formula	space group	case	theory	result
MoGaAs	I4mm	-	PET-OMAD-S (machine-learned potential)	bulk modulus 157 GPa
HfSiC2	P6_3mc	-0.8% isotropic strain within the (0001) plane	DFT (PBE)	hole mass (harmonic mean over directions) 0.329 m_e
ordered In0.75Al0.25P	Cm	-	r2SCAN meta-GGA	shortest distance from Al to its first shell of neighbours 2.365 Å; longest distance from Al to its first shell of neighbours 2.425 Å
PtPd4RuSi3	Pm	-	DFT (PBE)	density of states within about 0.2 eV of the Fermi level 0.391 states/eV per atom